Within r²SCAN, uranium dinitride (P4_2/mnm, tetragonal) is found to have a density ρ of 10.41 g/cc and a cohesive energy of 6.40 eV/atom. In the lab, UN2 (cubic, Fm-3m) shows a density of 11.73 g/cm³ (theoretical density).

Within r²SCAN, HgBaRa2Na2As2S2 (P-3m1, trigonal) is found to have a net magnetization of 0.00 μ_B/atom.